CaCuPuS3 in Cmcm | r2SCAN | magnetization: 0.45 T
CaLaCoFeO₆ in Pc | r2SCAN+U | magnetization: 0.63 T